{"formula": "ZnSiBi2", "sg": "I-42d, #122", "xc": "r2SCAN", "density ρ [g cm⁻³]": 6.941, "nearest-neighbor distance averaged over all atoms [Å]": 2.705, "a-axis lattice constant [Å]": 6.282, "unit cell dimension c [Å]": 12.40, "average distance from Zn to its 4 nearest neighbors [Å]": 2.714}
{"formula": "MoSSe", "sg": "Imm2", "case": "sheet, 1 layer", "xc": "optB88-vdW", "hole conductivity effective mass (directional harmonic mean) [mₑ]": 0.673}
{"formula": "NaScZn4N4", "sg": "P2/m, #10", "case": "neutral Vac(N) defect (next to 1 Na, 2 Sc and 4 Zn), 30-atom cell, chemical potentials of the pure elements", "xc": "PBEsol", "E_form [eV]": 2.08}
{"formula": "L10 FePt", "sg": "P4/mmm, #123", "case": "(110) face, 5.7 Å thin film", "xc": "PBE", "magnetic moment per atom [Bohr magnetons per atom]": 1.74}
{"formula": "zinc-blende GaP", "sg": "F-43m, #216", "case": "(110) face, 15.6 Å thin film", "xc": "r2SCAN", "calculated minimum direct band gap [eV]": 2.086, "experiment": "bulk GaP (zincblende, F-43m): smallest direct gap = 2.78 eV (300 K)"}
{"formula": "ordered In0.25Ga0.25Al0.5N", "sg": "Cm, #8", "case": "neutral Ga(i) defect, supercell of 32 atoms", "xc": "r2SCAN", "calculated largest eigenvalue gap in the neighborhood of the Fermi level [eV]": 1.503, "calculated energy gap between occupied and unoccupied states [eV]": 0.000}
{"formula": "Si6GeC5", "sg": "P31m", "xc": "HSE06@PBE", "calculated largest eigenvalue gap in the neighborhood of the Fermi level [eV]": 2.323, "calculated energy gap between occupied and unoccupied states [eV]": 2.323}
{"formula": "SrBiO2Cl", "sg": "Cmcm, #63", "case": "(100) face, 5.7 Å thin film", "xc": "PBEsol", "ionisation energy [eV]": 6.11}
{"formula": "MgSiN2", "sg": "R3m, #160", "case": "(11-20) face, 4.6 Å thin film", "xc": "PBEsol", "ionisation energy [eV]": 5.08}
{"formula": "HfTiO4", "sg": "P21/m", "case": "(010) surface, 3.6 Å film", "xc": "PBE", "electron affinity χ [eV]": 4.06}
{"formula": "YCuAs2", "sg": "P4/nmm, #129", "case": "neutral As(i) defect, 32-atom cell, chemical potentials of the pure elements", "xc": "PBEsol", "E_form [eV]": 3.19}
{"formula": "InGaO3", "sg": "R32, #155", "xc": "rVV10", "calculated largest eigenvalue gap in the neighborhood of the Fermi level [eV]": 1.639, "calculated energy gap between occupied and unoccupied states [eV]": 1.639, "experiment": "InGaO3 (β-Ga2O3 type, C2/m): band gap = 3.3 eV (approximate)"}
{"formula": "TiTaSi2", "sg": "P-6m2, #187", "case": "neutral Vac(Si) defect, 36-atom cell, chemical potentials of the pure elements", "xc": "r2SCAN", "remark": "doubtful", "E_form [eV]": 1.44}
{"formula": "SrLaCuO4", "sg": "I4mm, #107", "case": "neutral Vac(O) defect (next to 1 Cu and 1 La), 35-atom cell, chemical potentials of the pure elements", "xc": "r2SCAN+D4", "remark": "doubtful: it includes the strain energy of another functional's geometry", "E_form [eV]": 2.74}
{"formula": "ZnO", "sg": "I4/mmm, #139", "case": "neutral Vac(Zn) defect, 32-atom supercell at -0.8% (001) epitaxial strain", "xc": "PBEsol", "remark": "doubtful: the moment doesn't fit the electron count, so bands are partly filled on this k-mesh", "total magnetization of the cell [Bohr magnetons]": 1.732, "largest local magnetic moment (spin contribution) [Bohr magnetons]": 0.101}
{"formula": "HfZrN2", "sg": "P4/mmm", "case": "Ta substituting for Zr, under -0.8% of biaxial strain in the (001) plane, 1 in 8", "xc": "LDA", "remark": "doubtful", "DOS near EF (about ±0.4 eV) [states/eV per atom]": 0.297}
{"formula": "Mn3NiF8", "sg": "P2/m, #10", "case": "neutral Vac(F) defect (site 3 of 4), supercell of 24 atoms", "xc": "PBEsol", "total magnetization of the cell [Bohr magnetons]": 7, "largest local magnetic moment (spin contribution) [Bohr magnetons]": 4.409}
{"formula": "RbAlHf2O6", "sg": "P4/mmm, #123", "xc": "LDA", "ΔEf [eV per atom]": -3.37}
{"formula": "HfCoNiSi2", "sg": "I-4m2, #119", "case": "(100) face, 3.7 Å thin film", "xc": "PBE", "nearest-neighbor distance averaged over all atoms [Å]": 2.258, "slab thickness between the outermost nuclei [Å]": 3.042, "minimum interatomic distance [Å]": 2.208}
{"formula": "ZnGaAlO4", "sg": "Imma", "case": "In substituting for Zn, 1 in 4", "xc": "HSE06", "calculated largest eigenvalue gap in the neighborhood of the Fermi level [eV]": 3.833, "calculated energy gap between occupied and unoccupied states [eV]": 0.000}
{"formula": "Ca2NiH4", "sg": "Cmmm, #65", "xc": "RPBE", "DOS near EF (about ±0.4 eV) [states/eV per atom]": 0.302}
{"formula": "NaSbSeTe", "sg": "R3m, #160", "case": "neutral Se(Sb) defect, supercell of 28 atoms", "xc": "HSE06", "remark": "doubtful", "calculated largest eigenvalue gap in the neighborhood of the Fermi level [eV]": 0.451, "total magnetization of the cell [Bohr magnetons]": 1}
{"formula": "fluorite-type LuH2", "case": "(111) face, 5.8 Å thin film", "xc": "PBE", "slab thickness between the outermost nuclei [Å]": 4.582, "minimum interatomic distance [Å]": 2.114}
{"formula": "ordered Ta2Se0.5S0.5", "sg": "P4mm, #99", "case": "sheet, thickness of 2 layers", "xc": "PBE+D3(BJ)", "DOS near EF (about ±0.2 eV) [states/eV per atom]": 0.562}
{"formula": "TaNbAsP", "sg": "Imm2", "case": "(100) surface, 8.4 Å film", "xc": "RPBE", "DOS near EF (about ±0.2 eV) [states/eV per atom]": 0.667}
{"formula": "wurtzite InSb", "sg": "P63mc, #186", "case": "(11-20) face, 7.0 Å thin film", "xc": "HSE06", "ionisation energy [eV]": 5.28, "experiment": "InSb (F-43m): ionisation energy = 4.77 eV (photothreshold)"}
{"formula": "GeSi5N8", "sg": "R-3m", "case": "neutral N vacancy (next to 4 Si), 28-atom cell", "xc": "r2SCAN", "calculated largest eigenvalue gap in the neighborhood of the Fermi level [eV]": 1.845, "calculated energy gap between occupied and unoccupied states [eV]": 0.000}
{"formula": "GeSi4C", "sg": "P3m1, #156", "case": "(11-20) face, 3.6 Å thin film", "xc": "PBEsol", "ionisation energy [eV]": 4.99}
{"formula": "ScLuO3", "sg": "C2/m", "case": "(001) surface, 11.7 Å film", "xc": "PBE", "nearest-neighbor distance averaged over all atoms [Å]": 2.099, "slab thickness between the outermost nuclei [Å]": 10.38, "minimum interatomic distance [Å]": 1.998}
{"formula": "C54 TiGe2", "sg": "Fddd", "xc": "r2SCAN", "DOS near EF (about ±0.2 eV) [states/eV per atom]": 0.340}
{"formula": "Sc3GaBAlN6", "sg": "Cm, #8", "xc": "r2SCAN", "remark": "doubtful: it includes the strain energy of another functional's geometry", "ΔEf [eV per atom]": -1.33}
{"formula": "As2Sb2SeS5", "case": "sheet", "xc": "PBEsol", "nearest-neighbor distance averaged over all atoms [Å]": 2.511, "separation of the outermost nuclei along the surface normal [Å]": 6.468, "a-axis lattice constant [Å]": 3.742, "unit-cell parameter b [Å]": 6.582, "average distance from S to its 3 nearest neighbors [Å]": 2.643}